Calculated properties

formula & system & functional & result \\
\hline
the transition state of the gas-phase protolysis Cu(hfac)(vtms) + HCl → Cu(vtms)Cl + Hhfac & singlet path; Hhfac: hexafluoroacetylacetone (enol), hfac: hexafluoroacetylacetonate, vtms: vinyltrimethylsilane, SiC5H12 & ωB97X-D3(BJ) & interatomic distance R(H-O) of the incipient bond 1.42 Å; forming-bond H-O Mayer BO 0.20 \\
TS for the gas-phase reaction of CH3CH2OH with SiH(OSiH3)3 to give H2 and Si(OSiH3)3(OCH2CH3) & singlet path; second reactant: a molecular model of a hydride; surface modeled: silica & ωB97X-D3(BJ) & r(H–O) for the bond being broken 1.09 Å; Mayer bond order of the breaking H–O bond 0.56; r(Si–H) for the bond being broken 1.86 Å; Mayer bond order of the breaking Si–H bond 0.45; forming H–H bond length 1.21 Å; Mayer bond index of the incipient H–H bond 0.34 \\
transition state of the gas-phase protolysis Rh(C2H4)2(acac) + HCOOH → Rh(C2H4)2(HCOO) + Hacac & singlet path; Hacac: acetylacetone (enol), acac: acetylacetonate & ωB97X-D3(BJ) & interatomic distance R(H-O) of the incipient bond 1.21 Å; forming-bond H-O Mayer BO 0.49 \\
reactant complex of the gas-phase reaction Ru(tmm)(CO)2 + C6H5OH → RuH(OC6H5)(tmm)(CO)2 & singlet; second reactant: a molecular model of a phenolic hydroxyl; surface modeled: an oxidised carbon mask, or a resist; tmm: trimethylenemethane & ωB97X-D3(BJ) & H–O distance (bond broken in the reaction) 0.97 Å; H–O Mayer BO (bond cleaved in the reaction) 0.95; Ru–H separation for the bond created by the reaction 4.62 Å; MBO of the Ru–H bond that forms in the reaction 0.00; Ru–O separation for the bond created by the reaction 3.92 Å; MBO of the Ru–O bond that forms in the reaction 0.00 \\
precursor complex for gas-phase formation of Mo(OH)2Cl4 by addition of MoOCl4 and H2O & multiplicity: singlet & ωB97X-D3(BJ) & H–O distance (bond broken in the reaction) 0.97 Å; H–O Mayer BO (bond cleaved in the reaction) 0.96; Mo–O separation for the bond created by the reaction 2.44 Å; MBO of the Mo–O bond that forms in the reaction 0.29; H–O separation for the bond created by the reaction 4.49 Å; MBO of the H–O bond that forms in the reaction 0.00 \\
product complex of the gas-phase reaction Al(CH3CH(CH3)O)(CH3)2 + Si(OH)(CH3)(OSiH3)2 → Al(OSi(CH3)(OSiH3)2)(CH3)2 + CH3CH(CH3)OH & singlet; second reactant: a molecular model of a silanol beside a methyl; surface modeled: a low-k organosilicate & ωB97X-D3(BJ) & H–O separation for the bond created by the reaction 0.99 Å; MBO of the H–O bond that forms in the reaction 0.88 \\